| Crystal | Symmetry | Case | Functional | Result |
|---|---|---|---|---|
| Mn3Nb2O8 | C2/c | - | r2SCAN | largest spin moment on one atom 4.460 μB |
| CuCo2InO4 | C2/m | +2% biaxial strain parallel to (001) | PBE | volume 11.5 Å³/atom |